{"formula": "tetragonal MoPt2Al", "sg": "P4/mmm", "xc": "EAM (force field)", "Voigt–Reuss–Hill shear modulus [GPa]": 46.04, "Young's modulus (Voigt–Reuss–Hill average) [GPa]": 127.6, "stiffness matrix element C11 [GPa]": 254.0, "stiffness matrix element C12 [GPa]": 132.7, "stiffness matrix element C13 [GPa]": 168.5, "stiffness matrix element C33 [GPa]": 219.8}
{"formula": "tetragonal HfPdNi2Ge2", "sg": "P4mm", "case": "+1% biaxial strain in the (001) plane", "xc": "LDA", "mean density of states in a window of roughly ±0.2 eV centred on EF [states/eV per atom]": 0.956, "energy relative to the unstrained structure [meV atom⁻¹]": 1.017, "mean in-plane stress (negative in compression) [GPa]": 1.337}
{"formula": "tetragonal TaNi", "sg": "P4/mmm", "xc": "HSE06", "mean density of states in a window of roughly ±0.2 eV centred on EF [states/eV per atom]": 0.689, "average band velocity magnitude at EF [10⁵ m/s]": 5.723}
{"formula": "tetragonal Sc2NiTl", "sg": "P4/mmm", "xc": "PBEsol", "remark": "without LO-TO splitting", "top zone-centre optical mode [1/cm]": 257}
{"formula": "tetragonal ZnSiP2", "sg": "P-4m2", "xc": "PBEsol", "enthalpy of formation [eV atom⁻¹]": -0.27, "experiment": "ZnSiP2 (I-42d): formation enthalpy = -123.9 kJ/mol"}
{"formula": "rhombohedral YCoH6", "sg": "R-3m", "xc": "PBEsol", "stiffness matrix element C13 [GPa]": 45.38, "stiffness matrix element C33 [GPa]": 142.9, "stiffness matrix element C44 [GPa]": 48.36, "ν_VRH": 0.231, "isotropic aggregate VP [km/s]": 6.037, "shear sound speed (polycrystalline) [km/s]": 3.573}
{"formula": "rhombohedral AlNiF6", "sg": "R-3", "case": "on the lattice of CrNiF6", "xc": "LAK", "maximum local spin moment [μB]": 2.257}
{"formula": "WMoRuPt", "sg": "Ama2", "xc": "SG4", "cell volume per atom [Å3/atom]": 14.9}
{"formula": "monoclinic PdTe5", "sg": "P2/m", "xc": "BEEF-vdW", "mean density of states in a window of roughly ±0.2 eV centred on EF [states/eV per atom]": 0.451}
{"formula": "hexagonal MoTe2", "case": "+2% uniaxial strain along [11-20]", "xc": "PBEsol+DMFT", "largest long-lived d-shell local moment in the paramagnetic state [μB]": 0.000, "maximum equal-time d-shell moment [μB]": 1.791}
{"formula": "cubic TaC", "case": "+2.25% shear strain between [001] and [110]", "xc": "LDA", "computed Eg [eV]": 0.00}
{"formula": "tetragonal CaAc2O4", "sg": "I4/mmm", "xc": "r2SCAN", "computed smallest direct gap [eV]": 2.971}
{"formula": "monoclinic SnGe5S2Te4", "sg": "Cm", "case": "+2% uniaxial strain along [100], other dimensions held", "xc": "HSE06", "computed Eg [eV]": 0.65}
{"formula": "orthorhombic GaAl2As3", "sg": "C222", "xc": "DSH", "computed smallest direct gap [eV]": 2.175}
{"formula": "tetragonal AgGa2SbSe2", "sg": "I-4m2", "xc": "PET-MAD-S 1.6 (machine-learned potential)", "B0 [GPa]": 50}
{"formula": "rhombohedral Mg5S4Te", "sg": "R3m", "xc": "HSE06", "cell volume per atom [Å3/atom]": 24.6}
{"formula": "rhombohedral Cr3N2", "sg": "R-3m", "xc": "PBEsol", "remark": "doubtful", "mean density of states in a window of roughly ±0.2 eV centred on EF [states/eV per atom]": 0.846, "spin polarization near the Fermi level [%]": -9.43, "Voigt–Reuss–Hill shear modulus [GPa]": 77.75, "Young's modulus (Voigt–Reuss–Hill average) [GPa]": 206.0, "stiffness matrix element C11 [GPa]": 318.7, "stiffness matrix element C12 [GPa]": 99.18}
{"formula": "trigonal SnSi3", "sg": "P3m1", "case": "at 2 GPa", "xc": "r2SCAN", "remark": "doubtful: the gap is so narrow that the bands may be crossed or inverted", "computed smallest direct gap [eV]": 0.428}
{"formula": "cubic Ca3AlO", "sg": "Pm-3m", "case": "+0.5% uniaxial strain along [110]", "xc": "HSE06", "remark": "doubtful: the k-mesh, or the interpolation on it, may be too coarse; without LO-TO splitting", "top zone-centre optical mode [1/cm]": 284}
{"formula": "K2NiF4-type Ba2SnO4", "case": "+1.6% biaxial strain in the (001) plane, other dimensions held", "xc": "rigid-ion Morse (force field)", "energy relative to the unstrained structure [meV atom⁻¹]": 6.134, "mean in-plane stress (negative in compression) [GPa]": 3.584}
{"formula": "orthorhombic Zr3NiO", "sg": "Cmcm", "xc": "r2SCAN+rVV10", "cell volume per atom [Å3/atom]": 15.9}
{"formula": "trigonal Rh3Ag2Sb", "sg": "P-3m1", "case": "+1.2% biaxial strain in the (0001) plane", "xc": "r2SCAN", "cell volume per atom [Å3/atom]": 16.0}
{"formula": "1T-VSe2", "sg": "P-3m1", "case": "+1.6% biaxial strain in the (0001) plane, other dimensions held", "xc": "r2SCAN+D3(BJ)", "mean density of states in a window of roughly ±0.2 eV centred on EF [states/eV per atom]": 0.548, "average band velocity magnitude at EF [10⁵ m/s]": 1.769, "spin polarization near the Fermi level [%]": 83.67, "maximum local spin moment [μB]": 1.335, "energy relative to the unstrained structure [meV atom⁻¹]": 4.985, "mean in-plane stress (negative in compression) [GPa]": 2.327}
{"formula": "monoclinic Mn4FeGa", "sg": "C2/m", "xc": "r2SCAN", "remark": "doubtful", "cell volume per atom [Å3/atom]": 13.3}